Calculated properties

crystal & space group & case & functional & remark & result & measured \\
\hline
YScAl₂O₃N₂ & Cmcm, No. 63 & - & r2SCAN & - & bulk modulus 211 GPa & - \\
ZnAl₂TaS₆ (zinc aluminum tantalum sulfide) & P3m1, No. 156 & - & r2SCAN+rVV10 & the magnetic order is undecided & net magnetic moment 0.0 μB per atom & - \\
Al2Hf3N5 & I4/mmm & - & r2SCAN & - & density 10.32 g/cm³; energy above competing phases 305 meV/atom; cohesive energy 6.52 eV/atom; states at Fermi level 0.14 per eV per atom & - \\
LiMnP & Pnma & (011) surface & r2SCAN & - & ionization potential 3.5 eV & - \\
ErCoO₃ (erbium cobaltite) & Pnma, No. 62 & - & HSE06 & 4f levels left out & calculated least direct gap 3.27 eV & - \\
β-ditantalum nitride & - & - & r2SCAN & - & calculated band gap 0.0 eV & Ta2N (phase not stated): band gap = 0 eV (metallic, no gap) \\
MnFeSe₂ (manganese iron selenide) & I4̄2d, No. 122 & - & HSE06 & - & formation energy -0.9 eV per atom & - \\
Co-Ni compound Co₂Ni & Fd3̄m, No. 227 & j: 0.0, double counting: fixed, bands: pbesol, kelvin: 600 & PBEsol+DMFT at 600 K with J = 0 eV and a fixed double counting, paramagnetic & - & paramagnet's gap by DMFT 0.0 eV; mass enhancement by DMFT 1.88; electronic heat capacity coefficient γ by DMFT, per formula unit 63.6 mJ/(mol K²); paramagnet's largest lasting local moment along one axis by DMFT 0.39 μB; largest instantaneous local moment along one axis by DMFT 1.32 μB & - \\
Fe₂VO₄ (vanadium ferrite) & Imma, No. 74 & - & r2SCAN+U & - & bulk modulus 188 GPa & - \\
SbI2Cl & P1 & - & r2SCAN+rVV10 & - & formation energy -0.6 eV per atom & - \\
Mn2Ni5Ga & I4/mmm & - & r2SCAN & - & largest atomic moment 3.55 μB; magnetisation 0.00 T; size of the spin polarisation at Fermi level 0.00 %; lead of parallel spins over the best other order -125 meV per magnetic atom & - \\
BaCrVOS₂ & Imma, No. 74 & - & r2SCAN & - & formation energy -1.8 eV per atom & - \\
Ge₂S₃F₂ & C222₁, No. 20 & - & r2SCAN+rVV10 & - & formation energy -1.2 eV per atom & - \\
NbAsS₅ & C2, No. 5 & - & r2SCAN+rVV10 & - & formation energy -0.5 eV per atom & - \\
RbNiO₂ (rubidium nickel oxide) & I4̄2d, No. 122 & - & HSE06 & - & calculated least direct gap 3.27 eV & - \\
Sr₂ZnO₂(SeO₄) & Pca2₁, No. 29 & - & r2SCAN+rVV10 & - & volume 15 Å³ per atom & - \\